DFT results

Within HSE06, the (Fe_{Ga}–H_{i}) defect complex in gallium nitride (GaN) (charge 0, spin 2, about Cs symmetry, nucleus: Ga with 4 N at 1.94 to 1.96 Å, 2.93 Å from the atom with the most spin, mean of 2 alike) is found to have a quadrupole coupling eQVzz/h of ⁶⁹Ga of -3.14 MHz, a field-gradient asymmetry η of 0.64, a net spin on the atom (in its Voronoi cell) of 0.008 electrons, a net s spin on the atom (in its PAW sphere) of 0.002 electrons, a net p spin on the atom (in its PAW sphere) of 0.003 electrons and a net d spin on the atom (in its PAW sphere) of 0.004 electrons.